First-principles data

- rutile TiO2, Ir_Ti defect, charge +3, spin 1, about D2h symmetry, nucleus: Ti with 6 O at 1.91 to 2.09 Å, 3.65 Å from the atom with the most spin, mean of 4 alike: r2SCAN on HSE06 geometries (remark: not checked against measurements; the ground state is unsure) ⁴⁷Ti quadrupolar coupling constant -22.1 MHz